Simulation summary

α-cristobalite SiO2(101) surface with 4.9 single silanol groups per nm², surface O atom (bonded to H, and to F of the adsorbate; accepting an H bond from O, donating an H bond to O; 1.0 Å above the adsorbate-free surface's top heavy atom) beside reacted F2 (split into F (on Si) and FHO (with OH from the slab, with no bond to the surface)), coverage 0.61 per nm² by r2SCAN+rVV10 (remark: other products may be lower) => bond length O-H 0.99 Å, bond length O-F (to the adsorbate) 1.43 Å, hydrogen-bond length from H to its acceptor (accepted from O) 1.88 Å, hydrogen-bond length from H to its acceptor (donated to O) 1.76 Å
hydroxylated (001) face of monoclinic-phase ZrO2 bearing 7.5 bridging OH groups per square nanometer, surface O atom (bonded to H and 2 Zr; level with the surface's top heavy atom; one of 4 alike) by r2SCAN+rVV10 => bond length O-H 0.96 Å, shortest bond length O-Zr 2.16 Å, longest bond length O-Zr 2.22 Å
OH-terminated amorphous Al2O3 (7.2 OH nm⁻²), surface O atom (bonded to H and 2 Al; donating an H bond to O; 2.5 Å below the adsorbate-free surface's top heavy atom) beside intact adsorbed Si2Cl6, coverage 0.90 per nm² by r2SCAN+rVV10 (remark: one small patch, and a learned potential made the glass; the surface is metastable, as it has a lower form; a bond of the surface opens) => bond length O-H 1.01 Å, shortest bond length O-Al 1.78 Å, longest bond length O-Al 1.80 Å, hydrogen-bond length from H to its acceptor (donated to O) 1.63 Å